First-principles data

Compound, Symmetry, Theory, Maximum local magnetic moment [Bohr magnetons], Saturation magnetisation μ_0M_s [T], E(lowest non-FM order) − E(FM) [meV per magnetic atom]
Sr4Ti3VN8, "P4mm, no. 99", DFT (r2SCAN), 0.59, 0.00, -53